Simulation summary

Task: estimate the OFR2 result for MgTiCuZn in #216 ((110)-plane biaxial strain: +1%).
Answer: electronic density of states near the Fermi level (within about 0.2 eV) 0.527 states/eV per atom and mean Fermi velocity ⟨v_F⟩ 4.166 10⁵ m/s